r²SCAN+U gives trigonal InCoTeO₆ (space group P312, No. 149) (at 300 K) a frequency at 50% cumulative lattice thermal conductivity for 100 nm grains of 106 1/cm and a frequency at 90% cumulative lattice thermal conductivity for 100 nm grains of 261 1/cm. r2SCAN predicts that MgSn2O3 (space group Pnma) has a one-dimensional rms displacement of Mg atoms at 298 K of 0.094 Å, a one-dimensional rms displacement of Sn atoms at 298 K of 0.086 Å and a one-dimensional rms displacement of O atoms at 298 K of 0.093 Å. r2SCAN predicts that Sr2Pt3O8 (space group R-3m) has a mean onsite force constant of the strontium atoms of 146 N/m, a mean onsite force constant of the platinum atoms of 644 N/m and a mean onsite force constant of the oxygen atoms of 232 N/m. r²SCAN+rVV10 gives rhombohedral MgBi₂Te₄ (space group R3̄m, No. 166) (at 300 K) a v_median of heat carriers along the axis of smallest κ of 0.72 km s⁻¹ and a median heat-carrier lifetime in the least thermally conductive direction of 47 ps.